DFT results

Task: estimate the r²SCAN with HSE06 band edges result for the NbC/α-Ga2O3(0001) interface (remark: this method failed its lab check).
Answer: electron barrier 0.31 eV and hole barrier 4.31 eV

Task: estimate the r²SCAN+rVV10 with HSE06 band edges result for cubic NaCl(100) contacted by rhombohedral PtTe(0001) (remark: this method failed a lab check: a barrier's change between two metals on one substrate).
Answer: electron barrier 3.70 eV and hole barrier 2.99 eV

Task: estimate the r²SCAN+rVV10 with HSE06 band edges result for the Bi(0001)/polar orthorhombic hafnia-structured ZrO2(110) interface.
Answer: electron barrier 2.42 eV

Task: estimate the r²SCAN+rVV10 with HSE06 band edges result for monolayer MoS2 on V(100) (remark: the sheet didn't stay whole; this method failed a lab check: a barrier's change between two contacts, against spectra).
Answer: electron barrier 1.274 eV and hole barrier 0.804 eV

Q: What does r²SCAN+rVV10 with HSE06 band edges give for Pm-3m Ti3InN(111) on P63/m Si3N4(10-10) (remark: this method failed a lab check: a barrier's change between two metals on one substrate)?
A: The electron barrier is 3.20 eV and the hole barrier is 2.59 eV.

In experiments on Au on ZrO2, the Schottky barrier for electrons is 3.5 eV (ALD film on (100) Si, internal photoemission).
Task: estimate the r²SCAN+rVV10 with HSE06 band edges result for the Au(111)/polar orthorhombic hafnia-structured ZrO2(110) interface.
Answer: electron barrier 2.94 eV

Q: What does r²SCAN+rVV10 with HSE06 band edges give for half-Heusler TaRuSb(110) contacted by monoclinic TaSb2(001) (remark: this method failed a lab check: a barrier's change between two metals on one substrate)?
A: The electron barrier is 0.58 eV and the hole barrier is 0.67 eV.

Task: estimate the r²SCAN+rVV10 with HSE06 band edges result for Pm-3m RuAl(110) on Cmc21 BaZnF4(010) (remark: this method failed a lab check: a barrier's change between two metals on one substrate).
Answer: electron barrier 1.70 eV and hole barrier 5.47 eV

Q: What does r²SCAN with HSE06 band edges give for Ta2B on c-BN(001) (remark: this method failed its lab check)?
A: The electron barrier is 1.81 eV and the hole barrier is 3.97 eV.

Q: What does r²SCAN with HSE06 band edges give for the Nb3Ga2/N-terminated diamond(001) interface (remark: this method failed its lab check)?
A: The electron barrier is 3.85 eV and the hole barrier is 1.45 eV.

Experiment gives RhSi on Si a Schottky barrier for electrons of 0.75 eV (n-type Si) and a Schottky barrier for holes of 0.34 eV (p-type).
Task: estimate the r²SCAN with HSE06 band edges result for the RhSi/Si(111) interface (remark: this method failed its lab check).
Answer: electron barrier 0.59 eV and hole barrier 0.53 eV

Task: estimate the r²SCAN with hybrid band edges result for HfTiO4 on a GaN substrate (remark: a learned potential made the glass; this method failed a lab check: barrier for electrons).
Answer: electron barrier 1.15 eV

Q: What does r²SCAN with HSE06 band edges give for Ti3Ga on SiGe(110) (remark: this method failed its lab check)?
A: The electron barrier is 0.62 eV and the hole barrier is 0.41 eV.

Task: estimate the r²SCAN+rVV10 with HSE06 band edges result for Th3P4-type Th3Sb4(110) contacted by tetragonal W5Si3(110) (remark: this method failed a lab check: a barrier's change between two metals on one substrate).
Answer: electron barrier -0.09 eV and hole barrier 0.22 eV

Q: What does r²SCAN with HSE06 band edges give for the PdPb2/Ge(111) interface (remark: this method failed its lab check)?
A: The electron barrier is 0.67 eV and the hole barrier is -0.02 eV.

Q: What does r²SCAN with HSE06 band edges give for the Ni3B/β-Ga2O3(100) interface (remark: this method failed its lab check)?
A: The electron barrier is 0.21 eV and the hole barrier is 3.98 eV.

Task: estimate the r²SCAN with HSE06 band edges result for the YRh/AlGaN2(10-10) interface (remark: this method failed its lab check).
Answer: electron barrier 1.82 eV and hole barrier 2.36 eV

Task: estimate the r²SCAN with hybrid band edges result for amorphous Dy0.6Al0.4O1.5 on 4H-SiC (remark: a learned potential made the glass; this method failed a lab check: barrier for electrons; 4f levels left out).
Answer: electron barrier 0.591 eV

Task: estimate the r²SCAN+rVV10 with HSE06 band edges result for trigonal MgBr2(0001) contacted by hexagonal La(0001) (remark: this method failed a lab check: a barrier's change between two metals on one substrate).
Answer: electron barrier 0.01 eV and hole barrier 5.45 eV

Q: What does r²SCAN+rVV10 with HSE06 band edges give for tetragonal CuGaS2(101) contacted by monoclinic Ni3Sn4(100) (remark: this method failed a lab check: a barrier's change between two metals on one substrate)?
A: The electron barrier is 1.02 eV and the hole barrier is 1.17 eV.

Task: estimate the r²SCAN+rVV10 with HSE06 band edges result for Fm-3m Rh(100) on Cmc21 Sr2Nb2O7(010) (remark: this method failed a lab check: a barrier's change between two metals on one substrate).
Answer: electron barrier 0.12 eV and hole barrier 3.94 eV

Task: estimate the r²SCAN+rVV10 with HSE06 band edges result for the Cu(001)/LiNbO3(11−20) interface.
Answer: electron barrier 0.63 eV

Task: estimate the r²SCAN+rVV10 with HSE06 band edges result for Rh(111) on CaTiO3(001) (orthorhombic perovskite structure).
Answer: electron barrier 0.53 eV

Q: What does r²SCAN+rVV10 with HSE06 band edges give for β-FeSi2(110) contacted by hexagonal NdGa2(10-11) (remark: this method failed a lab check: a barrier's change between two metals on one substrate; 4f levels left out)?
A: The electron barrier is 1.13 eV and the hole barrier is 0.49 eV.